Calculated properties

Sr2Ti2AsSbOF2 [I4mm], Cl on the O site (ClO), 1 in 4 by r²SCAN → substitution energy 4.31 eV
InGa2AlSb4 [I-42m], Si on the Al site (SiAl), 1 in 5 by HSE (remark: doubtful: it includes the strain energy of another functional's geometry) → substitution energy 1.46 eV
Y3RhSi3 [P-1], Pt on the Rh site (PtRh), 1 in 4 by r²SCAN → substitution energy -0.30 eV
Ti4Zn [I4/mmm], Nb substituting for Ti (next to 12 Ti), 1 in 20 by HSE → substitution energy 0.15 eV
rock-salt CdS [Fm-3m], Ge on the Cd site (GeCd), 1 in 27 by r²SCAN (remark: doubtful) → substitution energy 0.96 eV
Cd7S2Se3Te2 [Cm], I on the Te site (ITe) (site 1 of 2), 1 in 6 by r2SCAN+D3(BJ)-ATM+SOC (remark: doubtful: it includes the strain energy of another functional's geometry) → substitution energy 0.47 eV
FrCrN2 [Fd-3m], Mo on the Cr site (MoCr), 1 in 8 by rMS-RPBEl (remark: doubtful: it includes the strain energy of another functional's geometry) → substitution energy -0.51 eV
In3SnBi [C2/m], Ga on the In site (GaIn) (next to 3 Bi, 6 In and 3 Sn), 1 in 18 by SOGGA11 (remark: doubtful: it includes the strain energy of another functional's geometry) → substitution energy 0.26 eV
Li2NiCuO4 [P2/m], Ag on the Ni site (AgNi), 1 in 4 by GGA-PBEsol → substitution energy 3.20 eV
Ta3CrC4 [P4/mmm], Mo on the Cr site (MoCr), 1 in 4 by GGA-PBEsol → substitution energy -0.43 eV
In2Al5P3As4 [R3m], Sn on the P site (SnP) (next to 4 Al), 1 in 9 by HSE (remark: doubtful: it includes the strain energy of another functional's geometry) → substitution energy 2.79 eV
PbN3Br [Pnma], C on the N site (CN) (site 3 of 3), 1 in 24 by LDA (remark: doubtful: it includes the strain energy of another functional's geometry) → substitution energy 3.14 eV
AuAl [I4/mcm], Ni on the Al site (NiAl), 1 in 16 by optPBE-vdW (remark: doubtful: it includes the strain energy of another functional's geometry) → substitution energy 1.32 eV
SnPt3Se8 [P-3m1], Nb substituting for Pt (site 1 of 2), 1 in 9 by r²SCAN (remark: doubtful: it includes the strain energy of another functional's geometry) → substitution energy -0.57 eV
Ni8AgCu4Sn3 [Pmmm], Ge on the Sn site (GeSn) (site 1 of 2), 1 in 6 by GGA-PBEsol → substitution energy -0.31 eV
Cs2UBr6 [Fm-3m], Gd substituting for U, 1 in 4 by PET-OMat-S (machine-learned potential) → substitution energy -1.72 eV